Compound  Symmetry  Method  Result
CrCsF6K2  P21/c  r2SCAN+U  K quadrupolar coupling constant CQ (absolute value) 2.75 MHz; K NQR frequency ν_NQR (highest line) 1.54 MHz; Cr-site Vzz -0.65 ×10²¹ V/m²; EFG asymmetry parameter η at the Cr site 0.89; Cr quadrupolar coupling constant CQ (absolute value) 2.36 MHz; Cr NQR frequency ν_NQR (highest line) 1.33 MHz
Cs2HfMo3O12  C2/c  r2SCAN meta-GGA  Hf quadrupolar coupling constant CQ (absolute value) 646 MHz; Hf NQR frequency ν_NQR (highest line) 125 MHz
Sr2Pd15Bi2  R-3m  r2SCAN meta-GGA  Bi quadrupolar coupling constant CQ (absolute value) 49.8 MHz; Bi NQR frequency ν_NQR (highest line) 8.30 MHz
As2CoCr  P-3m1  r2SCAN meta-GGA  Co quadrupolar coupling constant CQ (absolute value) 17.3 MHz; Co NQR frequency ν_NQR (highest line) 3.70 MHz; As-site Vzz 4.66 ×10²¹ V/m²; EFG asymmetry parameter η at the As site 0.01; As quadrupolar coupling constant CQ (absolute value) 35.1 MHz; As NQR frequency ν_NQR (highest line) 17.5 MHz